DFT results

HSE06 run on monoclinic tungstic oxide [#14], uniaxial strain ε = -3% along [100] (remark: without LO-TO splitting) finished: highest Γ-point phonon frequency = 1110 1/cm
SevenNet-0 (machine-learned potential) run on tetragonal InGa₂AlAs₄ [#121] (remark: without LO-TO splitting) finished: highest Γ-point phonon frequency = 300 1/cm